Calculated properties

Bi₂Te₃ (bismuth telluride), freestanding sheet by PBE+D3 => E_vac − E_CBM 4.36 eV
HfZrSe4, sheet, +2% biaxial strain in its plane by GGA-PBE => E_vac − E_CBM 5.02 eV
ordered WS₁.₅Se₀.₅, freestanding sheet, uniaxial Δa/a_0 = +0.5%, with a the shortest lattice vector by PW91 (remark: doubtful) => E_vac − E_CBM 3.57 eV
WSSe, sheet by r2SCAN meta-GGA => E_vac − E_CBM 3.80 eV
Bi2 Ge1 Te4, freestanding sheet by DFT-LDA => E_vac − E_CBM 4.30 eV
Sb2 Se1 Te2, freestanding sheet, +2% in-plane biaxial strain by HSE06@PBE => E_vac − E_CBM 4.10 eV
Pt3 S2 Se6 Sn1, freestanding sheet, uniaxial Δa/a_0 = +1.6%, with a the shortest lattice vector by RPBE => E_vac − E_CBM 4.36 eV
Hf4 Se10 Sn1, freestanding sheet by GGA-PBEsol => E_vac − E_CBM 5.37 eV
Sb2Se2Te, sheet, +1.5% biaxial strain in its plane by rev-vdW-DF2 (remark: doubtful) => E_vac − E_CBM 3.76 eV
PbSe (lead selenide), freestanding sheet, -2% in-plane biaxial strain by DFT-LDA => E_vac − E_CBM 3.40 eV
ordered Sb₂Se₁.₅Te₁.₅, freestanding sheet, +1.5% in-plane biaxial strain by HSE06@PBE => E_vac − E_CBM 4.86 eV
S4 Sn1 Zr1, freestanding sheet, uniaxially strained in-plane by +2.4%, normal to a shortest lattice vector, remaining dimensions unchanged by HSE06@PBE => E_vac − E_CBM 6.05 eV